Simulation summary

rock-salt SnTe, Pb substitutional on Sn, 1 in 16 / r2SCAN meta-GGA / lattice constant a: 6.381 Å / mean distance from the doped site to its 6 nearest neighbours: 3.228 Å / change in volume per atom: 0.513 %
Sn4SeS3 (Pm-3m) / DFT-LDA (remark: doubtful: it includes the strain energy of another functional's geometry) / energy of mixing from SnSe and SnS in the Fm-3m structure: 11.05 meV/atom
W2B (I4/mcm), neutral O interstitial, under -2% of biaxial strain in the (001) plane, 24-atom cell, W-rich / LAK (remark: doubtful: it includes the strain energy of another functional's geometry) / formation energy: 1.7 eV
bulk Janus 3R-MoSSe / PET-OMat-S+D3(BJ) (machine-learned potential) / volume: 18 Å³/atom
CoFe, (010) film, about 12 Å thick ({110} on the underlying cubic axes), with W for the outermost Fe / WC / net magnetic moment: 1.4 μB/atom
SnCdTe2 (No. 166), (11-20) surface plane, 8.7 Å film / GGA-PBEsol / ionization energy: 4.4 eV
ScIn3Al2N6 (No. 156), neutral vacant N site (next to 3 Al and 1 In), 36-atom cell, from the pure elements / GGA-PBE / formation energy: 3.1 eV
NaTl-type LiZn (Fd-3m), (111) surface, 7.0 Å film / GGA-PBEsol / work function: 2.9 eV
PdNiSi2 (Pmn21), (010) surface, 16.1 Å film / vdW-DF2 / density of states within about 0.2 eV of the Fermi level: 0.385 states/eV per atom
GeSi2N4 (No. 6), neutral vacant N site (site 3 of 8), 28-atom cell / GGA-PBEsol / mean outward shift of the defect site's first shell of neighbours: -0.099 Å / largest shift of a host atom: 0.149 Å
TiPtSi (No. 216) / HSEsol / calculated band gap: 1.7 eV
CaAl2Ge2 (No. 164) / GGA-PBEsol / density of states within about 0.2 eV of the Fermi level: 0.122 states/eV per atom
BiSc2SbTe6, nanosheet / PW91 (remark: doubtful) / ionization energy: 5.3 eV
TiSeTe (P3m1), sheet, 2 layers / PBE+D3(BJ) / mean distance to the nearest neighbour: 2.610 Å / height between the outermost atoms: 9.577 Å / mean spacing of the layers: 6.264 Å
Ba2H3NO6 (No. 189), Na substitutional on Ba, 1 in 4 / GGA-PBEsol / net spin moment of the cell: 0.999 μB / largest spin moment on one atom: 0.135 μB
CdAs2O6 (No. 162), (11-20) surface plane, 4.9 Å film / GLLB-SC / calculated smallest direct gap: 4.795 eV